Calculated properties

wurtzite GaAs (+3% biaxial (112̄0) strain at constant perpendicular cell length) was studied in PET-OMAD-S (machine-learned potential), where its energy relative to the unstrained cell equals 18.80 meV/atom and its mean in-plane stress, positive in tension equals 4.097 GPa. FePt2Zn (P4/mmm) (+1.2% biaxial strain in the (001) plane) was studied in MACE-MPA-0 (machine-learned potential), where its energy relative to the unstrained cell equals 2.962 meV/atom and its mean in-plane stress, positive in tension equals 2.690 GPa. Within rigid-ion Morse (force field), Mg₆GeO₈ (Fm3̄m) (+1.6% biaxial (001) strain at constant perpendicular cell length) is found to have an energy relative to the unstrained cell of 5.203 meV/atom and a mean in-plane stress, positive in tension of 4.893 GPa. CdAs₂ (I4₁22) ((110) biaxial strain, ε = +2%) was studied in SevenNet-l3i5+D3(BJ) (machine-learned potential), where its energy relative to the unstrained cell equals 4.203 meV/atom and its mean in-plane stress, positive in tension equals 1.309 GPa. Within DFT (r2SCAN), Au3InBi (P3m1) (+1% biaxial strain in the (0001) plane) (remark: doubtful) is found to have an energy relative to the unstrained cell of 1.433 meV/atom. BaHfAsPO₈ (Cm) ((100) biaxial strain, ε = +0.8%) was studied in DFT (PBEsol), where its energy relative to the unstrained cell equals 0.754 meV/atom and its mean in-plane stress, positive in tension equals 1.215 GPa. kesterite-type Cu₂ZnSnSe₄ (-3% [100] uniaxial strain) was studied in DFT (r2SCAN), where its energy relative to the unstrained cell equals 2.970 meV/atom and its uniaxial stress, positive in tension equals -1.288 GPa. Within SevenNet-0 (machine-learned potential), Co₁₀NiPtAl₄ (Imm2) (-3% [100] uniaxial strain) is found to have an energy relative to the unstrained cell of 6.907 meV/atom and a uniaxial stress, positive in tension of -6.648 GPa. KAu₂P (I4̄2d) ((001) biaxial strain, ε = -0.75%) was studied in MACE-MPA-0 (machine-learned potential) (remark: doubtful), where its energy relative to the unstrained cell equals 0.149 meV/atom and its mean in-plane stress, positive in tension equals -0.102 GPa. C₅H₄N₂O₂ (P2₁/m) (ε = -3% along [010], all other strain components zero) was studied in r2SCAN+D3(BJ), where its energy relative to the unstrained cell equals 0.733 meV/atom and its uniaxial stress, positive in tension equals -0.851 GPa. Within SevenNet-0 (machine-learned potential), rock-salt ScSe (Fm3̄m) (-4.5% biaxial (111) strain at constant perpendicular cell length) is found to have an energy relative to the unstrained cell of 53.42 meV/atom and a mean in-plane stress, positive in tension of -10.16 GPa. C₄H₆Cl₁₀Ge₄ (P1̄) (-1% [010] uniaxial strain) was studied in r2SCAN+D3(BJ)-ATM, where its energy relative to the unstrained cell equals 0.031 meV/atom and its uniaxial stress, positive in tension equals -0.072 GPa. Within DFT (PBEsol), ZrFeCo₄ (F4̄3m) ((001) biaxial strain, ε = -3.6%) is found to have an energy relative to the unstrained cell of 32.43 meV/atom and a mean in-plane stress, positive in tension of -11.94 GPa. In₃Ga₃P₅As (P3m1) (ε = +2% along [11̄00], all other strain components zero) was studied in DFT (PBEsol), where its energy relative to the unstrained cell equals 3.453 meV/atom and its uniaxial stress, positive in tension equals 2.456 GPa. Within MACE-MPA-0 (machine-learned potential), YWAs3 (P21/m) (-1.5% biaxial strain in the (001) plane) is found to have an energy relative to the unstrained cell of 1.112 meV/atom and a mean in-plane stress, positive in tension of -0.382 GPa. RbUO3Cl (P21/m) (+2% uniaxial strain along [100]) was studied in DFT (PBEsol), where its energy relative to the unstrained cell equals 1.075 meV/atom and its uniaxial stress, positive in tension equals 0.821 GPa.